CsNaAsH in P3m1 | G₀W₀@r²SCAN | minimum over k of E_c(k) − E_v(k) in r2SCAN-based G0W0 2.52 eV | direct QP gap minus fundamental QP gap (G_0W_0 from r2SCAN) 0.17 eV
rhombohedral Cs2TlAsO3 in R3m | DFT (r2SCAN) | total magnetic moment per atom 0.00 μB/atom
Sr4Cu8P15 in C2/c, element: Sr | a learned potential, harmonic, on a structure that the potential relaxed and DFT didn't | MLIP-predicted lowest ω_opt(Γ) (< 0 if imaginary) 48 cm⁻¹ | ω_max(Γ) (MLIP, no LO-TO splitting) 467 cm⁻¹ | minimum phonon frequency over cell-doubling q-points with a machine-learned interatomic potential (negative values denote imaginary frequencies) 45 cm⁻¹ | most negative phonon frequency (MLIP, 0 if no imaginary modes) 0 cm⁻¹ | phonon ω_max (MLIP) 467 cm⁻¹ | average phonon frequency from a machine-learning interatomic potential 220 cm⁻¹
tetragonal BeGeP2 in I-42d | DFT (r2SCAN) | cell volume per atom 17.5 Å³/atom